DFT results

Formula	Space group	Theory	Calculated E_gap [eV]
GaBAs2	R3m, #160	r²SCAN	0.62
Al2BiLaO6	R32, #155	PBE0@PBE	4.56